amorphous Ta0.72Si0.28O2.36 by r²SCAN+rVV10 (remark: a learned potential made the glass) → density 5.972 g/cm³, Young's modulus 79.695 GPa, mean coordination of the cations 5.104, mean bond length 1.871 Å, formation energy -2.994 eV/atom